{"compound": "non-crystalline InGaZnO4 formed by cooling at 270 kelvin per picosecond", "system": "O atom (bonded to 1 In and 2 Ga; 2.29 Å from the defect) at interstitial H (charge +1; as a hydroxyl; nearest metals Ga at 2.3 Å, In at 2.5 Å, Ga at 2.5 Å, Zn at 2.6 Å and Ga at 2.7 Å)", "method": "r²SCAN", "remark": "not checked against measurements; a learned potential made the glass; without the cell's charged background, about 0.2 eV higher per unit of positive charge; with the core hole its sign may differ", "initial-state O 1s binding-energy shift (relative to its element's mean in the defect-free film) [eV]": 0.32, "initial-state O 1s binding-energy shift (relative to the same atom without the defect) [eV]": 0.16}
{"compound": "Br-loss channel forming CCl2I⁻ in DEA to gaseous CCl2BrI", "method": "B2GP-PLYP-D3(BJ)//ωB97X-D3(BJ)", "remark": "not checked against measurements", "thermochemical threshold energy at 0 K [eV]": 0.09}
{"compound": "normal Ga-O bond near the interface of a-Al2O3 on a-InGa3Zn2O8", "system": "0.9 Å into the amorphous InGa3Zn2O8 from interface 2, total charge 0, reaction: Ga-O + H2 → Ga-H + H-O", "method": "r²SCAN", "remark": "one path at one site in one model; only H's modes are counted; not checked against measurements", "zero-point correction to the forward barrier (with hydrogen) [eV]": -0.005, "zero-point correction to the forward barrier (with deuterium) [eV]": -0.004, "zero-point correction to the reverse barrier (with hydrogen) [eV]": -0.106, "zero-point correction to the reverse barrier (with deuterium) [eV]": -0.075, "zero-point correction to the reaction energy (with hydrogen) [eV]": 0.101, "zero-point correction to the reaction energy (with deuterium) [eV]": 0.071}
{"compound": "AlN(10-10) with all Al on-top sites singly occupied by NH2 and all N on-top sites by H", "system": "band of the bend of NH bonded to three Al (the lower in wavenumber of 2 such; 2 modes per cell) at the reacting site before the step N-H* + HfCl4 → N-HfCl3* + HCl, cell area 0.9 nm²", "method": "HSE06-D3(BJ)", "remark": "not checked against measurements", "infrared intensity (per cell, field normal to the surface) [km/mol]": 1.8}
{"compound": "amorphous multicomponent oxide with In, Ga and Zn cations in a mole ratio of 4:2:3", "system": "In atom (bonded to 5 O; 3.76 Å from the defect) at an O vacancy (charge +2; the missing O was bonded to 1 Ga and 2 Zn; nearest metals Zn at 2.0 Å, Ga at 2.1 Å, Zn at 2.3 Å, In at 3.5 Å and Ga at 3.6 Å)", "method": "r²SCAN", "remark": "not checked against measurements; a learned potential made the glass; without the cell's charged background, about 0.2 eV higher per unit of positive charge; with the core hole its sign may differ", "initial-state In 1s binding-energy shift (relative to its element's mean in the defect-free film) [eV]": 0.32, "initial-state In 1s binding-energy shift (relative to the same atom without the defect) [eV]": 0.39}
{"compound": "gaseous WPhCl5", "system": "name: pentachloro(phenyl)tungsten", "method": "ωB97X-D3(BJ)", "W-C distance (center to ligand) [Å]": 2.144, "shortest W-Cl distance (center to ligand) [Å]": 2.267, "longest W-Cl distance (center to ligand) [Å]": 2.304, "smallest C-W-Cl angle [degrees]": 83, "largest C-W-Cl angle [degrees]": 165, "smallest Cl-W-Cl angle [degrees]": 86}
{"compound": "otherwise H-terminated GaN(0001)", "system": "reaction C2H5* + H* → C2H6(g) (recombinative desorption) at two neighbouring top atoms (Ga-C2H5 and Ga-H), three out of four top-layer atoms carry H, 1.05 nm² simulation cell", "method": "r2SCAN+rVV10", "remark": "not checked against measurements", "reaction energy (to the separated products) [eV]": 2.20, "reaction energy (to the adsorbed products, before desorption) [eV]": 1.96, "desorption energy of the gaseous product [eV]": 0.24}
{"compound": "chd adsorbed on Ru(10-11)", "system": "chd: 1,3-cyclohexadiene", "method": "detailed balance with unit sticking on RPBE//rev-vdW-DF2", "remark": "the same calculation in rev-vdW-DF2 missed its lab check on binding energies; some starts fell apart, so it may be short-lived", "log10 of the desorption rate constant in s⁻¹ (200 °C)": 8.7, "log10 of the desorption rate constant in s⁻¹ (300 °C)": 10.4, "log10 of the desorption rate constant in s⁻¹ (400 °C)": 11.6}